DFT results

tetragonal YSc₂ZrSb₂ (I4mm) by DFT (PBEsol) → D(E) averaged from about 0.4 eV below to about 0.4 eV above E_F 1.043 states/eV per atom
orthorhombic In₂TiO₅ (indium titanate) (Cmcm), neutral Oᵢ defect, 48-atom cell, from the pure elements by HSE06 hybrid DFT → energy of formation 1.19 eV
monoclinic BaSnS₃ (C2/m) by WC (remark: doubtful: it includes the strain energy of another functional's geometry) → formation energy per atom -1.10 eV/atom
tetragonal Sc₅Pt₄Ga (P4/mmm), Hg_Ga defect, 1 in 4 by r2SCAN meta-GGA → ΔE_sub 0.40 eV